crystal & case & theory & remark & result \\
\hline
gas-phase electron-impact dissociative ionization SnF$_2$(OH) + e⁻ → OH⁺ + SnF$_2$ + 2e⁻ & - & r2SCAN-D4//ωB97X-D3(BJ) & not checked against measurements & reaction threshold energy from thermochemistry at 0 K 14.71 eV \\
amorphous multicomponent oxide with In, Ga and Zn cations in a mole ratio of 4:1:1 & In atom (bonded to 6 O at 2.06 to 2.52 Å), quenched sample no. 2, free of defects & LAK on r2SCAN geometries & such values missed their lab check, which had only other elements; a learned potential made the glass; the sign means little, as η is near 1 & ¹¹⁵In quadrupolar coupling constant C_Q 313 MHz \\
reaction Ti(N(CH3)2)2Cl* + AlH(CH3)2Cl* → TiH(N(CH3)2)2Cl* + Al(CH3)2Cl* on Al-terminated γ-TiAl(110) & - & rev-vdW-DF2 & this method puts whole depositions too far uphill; a bond is so stretched that an adsorbate may be little more than its pieces & ΔE$_{rxn}$ (species adsorbed separately) -0.39 eV \\
the gas-phase dissociation Co(CO)2(NO)(NH3) → Co(CO)2(NO) + NH3 & - & PBE0-D3(BJ)//ωB97X-D3(BJ) & not checked against measurements & BDE(0 K) 0.97 eV \\
gaseous GeMe(SiH3) & name: methyl(silyl)germanium & ωB97M-V//ωB97X-D3(BJ) & - & germanium 4p content of the orbital containing the added electron in the relaxed negative ion 88 %; hydrogen 1s content of the orbital containing the added electron in the relaxed negative ion 8 %; root-mean-square orbital radius r$_{rms}$ of the excess electron (relaxed anion) 2.0 Å \\
bare Cu(100) & MoOCl4 adsorbed, 1.01 nm² cell & r2SCAN+rVV10 & a structure isn't fully relaxed & molecular adsorption energy, E(surface + molecule) − E(surface) − E(molecule) -3.66 eV \\
the reaction CH3NH2* → CH3* + NH2* on Ir(111) & - & RPBE//rev-vdW-DF2 & not checked against measurements & ΔE$_{rxn}$ (species adsorbed separately) 0.35 eV \\
nickel-doped tetragonal HfO$_2$ (space group P42/nmc) with Ni on 3.12% of its cation sites and compensating vacancies on 1.56% of its O sites & fully relaxed, single Hf$_{31}$NiO$_{63}$ SQS & r2SCAN+rVV10 & not checked against measurements; the tetragonal cell is distorted, and is tetragonal only on average & smallest pseudocubic lattice constant 5.057 Å; pseudocubic lattice parameter b$_{pc}$, with a$_{pc}$ ≤ b$_{pc}$ ≤ c$_{pc}$ 5.058 Å; maximum pseudocubic lattice parameter 5.158 Å \\
SiO$_2$/4H-SiC stack with (0001) and (000-1) interfaces & O atom (bonded to 1 H at 0.96 Å and 1 Si at 1.60 Å with an angle of 120°; 3.3 Å into the amorphous SiO2 from the interface at the Si face (0001) of 4H-SiC) in a stack & r2SCAN ΔSCF on HSE06 geometries & atoms' shifts narrowly missed their lab check; one small model of the interface & O 1s core-electron binding energy shift (ΔCEBE), with the a-SiO$_2$ interior average set to zero -0.43 eV \\
substitutional H on an O site in amorphous gallium zinc oxide (Ga/Zn = 1/1) & 4-site average, local environment 1 Ga + 2 Zn & DFT-HSE06 & a learned potential made the glass; not checked against measurements & reaction energy of H$_2$ gas with the vacancy to fill it, per H atom, charge 0 empty and +1 filled, Fermi level at the conduction band edge (CBM), negative if favorable 0.24 eV; reaction energy of H$_2$ gas with the vacancy to fill it, per H atom, charge +2 empty and +1 filled, Fermi level at the conduction band edge (CBM), negative if favorable -0.96 eV \\
clean (001) surface of anatase TiO$_2$ & etch step *Ti + *OH + HF(g) → *Ti-F + H2O(g) (HF turning OH into H2O; once the site has reacted with 1 HF), 1.28 nm² supercell & RPBE//r2SCAN+rVV10 & not checked against measurements & ΔE (separated reactants → separated products) 0.02 eV; E$_{rxn}$ at the best site found, isolated reactants to isolated products -0.36 eV \\
a-In$_2$O$_3$:H_i & 180-atom model no. 2 & DFT-HSE06 & a learned potential made the glass; not checked against measurements; the RPA puts such levels lower in energy & charge transition level ε(+1/-1) below the CBM using the lowest-energy site of each charge state (-1 state restricted to the hydride) -1.47 eV; energy of the conduction band minimum relative to the (+1/-1) transition level, between each charge state's most favourable site -1.22 eV \\
amorphous In-Ga-Zn oxide (In:Ga:Zn = 1:2:1) & O atom (bonded to 3 In and 1 Ga; 2.78 Å from the defect) at an O vacancy holding two H (charge +2; as one H on metal and a hydroxyl; the missing O was bonded to 2 In, 1 Ga and 1 Zn; nearest metals Zn at 2.0 Å, Ga at 2.1 Å, In at 2.5 Å, In at 2.9 Å and Ga at 3.2 Å) & DFT-r2SCAN & not checked against measurements; a learned potential made the glass; without the cell's charged background, about 0.2 eV higher per unit of positive charge; with the core hole its sign may differ & initial-state O 1s binding energy relative to the average for oxygen in the defect-free film 0.43 eV; O 1s binding energy shift in the initial-state approximation, relative to the same atom without the defect 0.28 eV \\
SiClI adsorbed on Si-terminated TiSi(210) (axes b < c < a) & - & RPBE//rev-vdW-DF2 & the same calculation in rev-vdW-DF2 missed its lab check & E$_f$ (vs. HCl(g), SiH$_4$(g), HI(g), H$_2$(g)) -1.72 eV \\
amorphous gallium-zinc oxide (5:1 Ga:Zn) & Ga atom (bonded to 5 O; 2.69 Å from the defect) at interstitial H (charge -1; as H on metal; nearest metals Ga at 1.7 Å, Ga at 2.0 Å, Ga at 2.2 Å, Ga at 2.7 Å and Ga at 2.9 Å) & HSE06 on r2SCAN geometries & such values missed their lab check; a learned potential made the glass; usually not the lowest form at this charge & ⁷¹Ga quadrupolar coupling constant C_Q 23.4 MHz \\
wurtzite GaN doped with 25% Sc on the cation sites & (0001)-oriented film at -2% biaxial strain, single Ga$_{36}$Sc$_{12}$N$_{48}$ special quasirandom structure, monodomain & DFT (LDA) & the same calculation in r2SCAN+rVV10 missed its lab check & clamped-film piezoelectric coefficient d$_{33}$,f along the film normal 3.17 pm/V \\